First-principles data

- TaSeTe (space group P3m1, No. 156): rVV10 density of states N(E) averaged over approximately E$_{F}$ ± 0.2 eV 0.662 states/eV per atom, mean magnitude of the group velocity on the Fermi surface 4.444 10⁵ m/s